Simulation summary

Crystal; Space group; Functional; Transverse speed of sound in a polycrystal [km/s]; Elastic Debye temperature [K]
Cs3RbIr2Cl2Br10; Pmm2; PET-OMat-S (machine-learned potential); 1.017; 102.6